Calculated properties

Formula; Space group; System; Method; Remark; Result
rutile GeO2; P42/mnm; Ni on Ge's site, net spin 0 μB at charge 0 and 1 μB at charge -1; HSE; -; "generalized coordinate change ΔQ, charge states 0/-1 1.20 amu^½ Å; largest single-atom relaxation between charge states 0 and -1 0.12 angstrom"
one Ag adatom at the A step of Ni(111), the step with a square microfacet; -; -; RPBE; the same calculation in r2SCAN+rVV10 missed its lab check on barriers; "diffusion barrier for hops on the terrace above the step 0.041 eV; migration barrier along the step bottom, by hopping 0.167 eV; barrier for adatom descent by rolling over the step edge, from the upper-edge site 0.327 eV; Ehrlich–Schwoebel barrier for hopping (step-descent saddle energy minus terrace saddle energy) 0.271 eV; step-descent barrier by exchange, from the upper step edge 0.767 eV; excess energy of the exchange-descent transition state over the terrace-diffusion transition state 0.710 eV"
GaN; P63mc; ordered alloy with Sc on 1 of 6 Ga sites, wurtzite structure, neutral Ga5ScN6 cell of symmetry P31m, in shear on (10-10) along [-12-10], other stresses relaxed; r²SCAN; -; "E_strain at shear strain γ = 1.4% 0.6 meV atom⁻¹; E_strain at shear strain γ = 3.5% 4.0 meV atom⁻¹; E_strain at shear strain γ = 7% 15.8 meV atom⁻¹; E_strain at shear strain γ = 10.5% 34.8 meV atom⁻¹; E_strain at shear strain γ = 14% 60.4 meV atom⁻¹; E_strain at shear strain γ = 17.5% 91.2 meV atom⁻¹"
amorphous In-Ga-Zn-O (In:Ga:Zn = 1:2:1); -; "Zn atom (bonded to 4 O; 2.09 Å from the defect) at an O vacancy (charge +2; the missing O was bonded to 1 In, 1 Ga and 1 Zn; nearest metals Ga at 1.9 Å, Zn at 2.1 Å, In at 3.0 Å, In at 3.1 Å and In at 3.4 Å)"; r²SCAN; "not checked against measurements; a learned potential made the glass; the structure isn't a minimum in HSE06; includes a lasting rearrangement of the glass; without the cell's charged background, about 0.2 eV higher per unit of positive charge; with the core hole its sign may differ"; "initial-state Zn 1s core-level binding energy shift relative to the Zn average in the defect-free film 0.24 eV; initial-state Zn 1s core-level shift (CLS) from the same atom's binding energy in the pristine structure 0.17 eV"
TaN; P-62m; Sc on Ta's site, the lowest of the inequivalent sites, rich limits set by the pure elements or spontaneous vacancies, ignoring other compounds; RPBE on r2SCAN geometries; "not checked against measurements; may not be converged with the cell's size"; "solution energy of Sc under Ta-rich conditions, relative to bulk Sc -1.85 eV; solution energy of Sc under N-rich conditions, relative to bulk Sc -3.81 eV"
a 2-atom Sb cluster on monolayer 1T-SnS2; -; unreacted with the surface; rev-vdW-DF2; the same calculation in r2SCAN+rVV10 missed its lab check; energy of the non-flat (heaped or upright) geometry referenced to the flat-lying geometry 0.34 eV
clean InAs(001) β2(2×4); -; reaction H2(g) → H* + H* (dissociative adsorption) at the two atoms of one dimer (bare As and bare As), the dimer is a top one, 2.96 nm² cell; r2SCAN+rVV10; this method missed its lab check on barriers; "E_a from the adsorbed state 2.30 eV; transition-state energy relative to the separated reactants 2.21 eV; reverse barrier 1.44 eV; overall reaction barrier, maximum energy rise from any state to a subsequent state 2.30 eV"
GaSb; F-43m; oxygen interstitial at the Sb-core 90-degree Shockley partial, Burgers vector 1/6⟨112⟩, line along ⟨110⟩, glide plane (111), core structure: glide set, with the double-period reconstruction, one defect per 17.3 Å of line; dielectric-dependent r2SCAN hybrid on r2SCAN geometries; "the same calculation in r2SCAN missed its lab check in Si; an electronic state is unsure"; defect–dislocation interaction energy at defect charge q = 0, with attraction counted as positive 0.72 eV
gas-phase abstraction Rh(MeCp)(chd) + O → Rh(cyclo[C(CH2)CHCHCHCH])(chd) + OH; -; chd: 1,3-cyclohexadiene; transition-state theory with Eckart tunneling on ωB97M-V//ωB97X-D3(BJ); "not checked against measurements; in ωB97M-V at 300 °C it's limited by collisions, so only an upper bound; a far lower saddle may exist; overstated, as the saddle lies below the reactants; the pair may be trapped as a complex"; "log₁₀ of the second-order rate constant (cm³ molecule⁻¹ s⁻¹) in the infinite-pressure limit at 100 °C -9.2; log₁₀ of the second-order rate constant (cm³ molecule⁻¹ s⁻¹) in the infinite-pressure limit at 200 °C -9.2; log₁₀ of the second-order rate constant (cm³ molecule⁻¹ s⁻¹) in the infinite-pressure limit at 300 °C -9.2; log₁₀ of the second-order rate constant (cm³ molecule⁻¹ s⁻¹) in the infinite-pressure limit at 400 °C -9.1"
low quartz (SiO2); -; complex formed by a substitutional Zr impurity at the Si site and an interstitial F atom, in its lowest form at each charge; DD-r2SCAN; "the supercell may bias an open shell's anisotropy; not checked against measurements"; "biaxial strain coefficient of the formation energy, (001) plane, tensile strain positive, charge state q = 0 -104 meV/%; lowest slope of formation energy vs. tensile strain among defect orientations, uniaxial stress along [100], charge 0 -87 meV/%; maximum ∂E_form/∂ε over orientations, uniaxial tension along [100] with lateral relaxation, charge state 0 -5 meV/%"
a-GaZnO (Ga:Zn = 1:5); -; "O atom (bonded to 1 Ga and 3 Zn; 2.70 Å from the defect) at an O vacancy holding one H (charge +1; as H on metal; the missing O was bonded to 1 Ga and 2 Zn; nearest metals Ga at 1.7 Å, Zn at 1.9 Å, Zn at 2.1 Å, Ga at 3.2 Å and Zn at 3.2 Å)"; LAK on r2SCAN geometries; "such values missed their lab check; a learned potential made the glass"; ¹⁷O C_Q 3.48 MHz
GaAs; -; complex formed by a substitutional Zn impurity at the Ga site and an As-site vacancy, charge +1, spin 1/2, about Cs symmetry, nucleus: As with 4 Ga at 2.45 to 2.46 Å, 6.19 Å from the atom with the most spin; PBEsol on HSE06 geometries; this charge is never the stable one; Voronoi spin population of the atom 0.013 electrons
WC; P-6m2; WC-type structure, in uniaxial strain normal to (10-10), lateral lattice held; RPBE; not checked against measurements; "σ_ideal (uniaxial strain, first true-stress peak) 68.5 GPa; ε_eng at peak tensile stress 21 %"
Ca-Ti codoped zincblende Al0.67Sc0.33N with 4.17% and 4.17% of the cations replaced, respectively; -; stress-free, one quasi-random Al28Sc16Ti2Ca2N48 cell; r²SCAN; not checked against measurements; unit-cell parameter a 4.581 angstrom
gaseous Ge(dmamp); -; name: (1-dimethylamino-2-methyl-2-propoxo)germanium; G0W0@ωB97X-D3(BJ)//ωB97X-D3(BJ); not checked against measurements; "negative of the energy of occupied level 1 relative to vacuum, counted from the highest, degenerate levels grouped 5.5 eV; negative of the energy of occupied level 2 relative to vacuum, counted from the highest, degenerate levels grouped 8.9 eV; negative of the energy of occupied level 3 relative to vacuum, counted from the highest, degenerate levels grouped 9.3 eV; negative of the energy of occupied level 4 relative to vacuum, counted from the highest, degenerate levels grouped 9.5 eV; negative of the energy of occupied level 5 relative to vacuum, counted from the highest, degenerate levels grouped 9.8 eV; negative of the energy of occupied level 6 relative to vacuum, counted from the highest, degenerate levels grouped 10.3 eV"
bilayer of PtSSe (S-Pt-Se from the bottom) in AbC CaB stacking; -; sites lettered from the bottom, anions in capitals; rev-vdW-DF2; not checked against measurements; electrostatic potential jump from the vacuum below to the vacuum above 1287.1 mV
amorphous In-Ga-Zn-O (In:Ga:Zn = 2:1:3); -; "O atom (of a hydroxyl; neighbours Zn at 2.06 Å (which has 4 O), In at 2.28 Å (5 O), In at 2.38 Å (5 O); H at 0.981 Å; 0.98 Å from the defect) at interstitial H (charge +1; as a hydroxyl; nearest metals Zn at 2.4 Å, In at 2.7 Å, In at 2.7 Å, Zn at 2.9 Å and Zn at 3.0 Å)"; HSE06 on r2SCAN geometries; "such values missed their lab check; a learned potential made the glass"; "¹⁷O C_Q -5.69 MHz; quadrupolar asymmetry parameter η_Q 0.57"
Mg3CdTe4; P-43m; substitutional Re impurity at the Cd site, an ordered alloy, in the growth that favours it most, with chemical potentials relative to the elements of 0 eV for Re and -0.78 eV for Cd; r2SCAN+rVV10 with HSE06 band edges; "the defect may not keep this charge in a larger cell; an unsure finite-size correction; not checked against measurements"; formation energy (charge +4, Fermi level at VBM) 3.12 eV
Cu; Fm-3m; germanium as a solute on the (111) face, unreconstructed, with the B step (close-packed, with a triangular microfacet), on the vicinal (332) surface with terraces 11.7 Å wide, one Ge per 7.6 Å of step; GGA-PBEsol; "the same calculation in r2SCAN+rVV10 missed its lab check; sensitive to the k-mesh"; "step binding energy (most stable step site vs. most stable terrace site, positive if the step is favored) 0.18 eV; change in step line energy upon Ge segregation from the terrace to the step edge -23 meV/Å; log10 of the step-to-terrace site occupancy ratio (most stable site of each, dilute Boltzmann estimate at 25 °C) 3.0; log10 of the step-to-terrace site occupancy ratio (most stable site of each, dilute Boltzmann estimate at 200 °C) 1.9; log10 of the step-to-terrace site occupancy ratio (most stable site of each, dilute Boltzmann estimate at 400 °C) 1.3"
Rh(111) (clean surface); -; ordered monolayer of the carboxylic acid C12H24O2 (R-COOH → RCOO* + ½ H2, R = undecyl); r2SCAN+rVV10 on rev-vdW-DF2 geometries; "not checked against measurements; a small difference, which magnifies errors"; "differential reaction energy per molecule from 4.02 to 4.60 molecules/nm² (negative = favorable) -1.8 eV; differential reaction energy per molecule from 4.60 to 5.36 molecules/nm² (negative = favorable) -1.5 eV"
tetragonal (P42/nmc) Hf0.5Zr0.5O2 with Na on 6.25% of the cation sites and compensating vacancies on 4.69% of the O sites; -; stress-free, one quasi-random Hf15Zr15Na2O61 cell; r2SCAN+rVV10; "this method missed its lab check; the tetragonal cell is distorted, and is tetragonal only on average; linear only in small fields"; "average clamped static dielectric constant 32.1; minimum principal static dielectric constant (clamped, constant strain) 28.0; intermediate principal clamped static permittivity ε^S 28.5; highest principal static relative permittivity at constant strain 39.9"
a-GaZnO (Ga:Zn = 1:1); -; defect-free, quenched sample 7; LAK ΔSCF on r2SCAN geometries; "such values missed their lab check; a learned potential made the glass"; "shift of the average ΔBE (O 1s − Ga 2p) from its value in crystalline β-Ga2O3 -0.09 eV; mean O 1s − Zn 2p core-level binding energy difference minus that of crystalline ZnO -0.28 eV"
baddeleyite (ZrO2); -; substitutional Au impurity at the Zr site, net spin 0 μB at charge +1 and 1 μB at charge 0; r²SCAN; one charge is never the lowest (negative U); "generalized coordinate change ΔQ, charge states +1/0 3.75 amu^½ Å; largest single-atom relaxation between charge states +1 and 0 0.65 angstrom"
bare MgO(100); -; ordered monolayer of the carboxylic acid C7H6O2 (R-COOH → RCOO* + H*, R = phenyl, H* on a surface anion), 3.79 molecules per nm², 2 per cell; rev-vdW-DF2; not checked against measurements; "reaction energy per molecule relative to the uncoated surface and gas-phase molecules (negative = favorable) -1.79 eV; areal reaction energy ΔE/A (uncoated surface and gas as reference, ΔE < 0 favorable) -6.8 eV/nm²"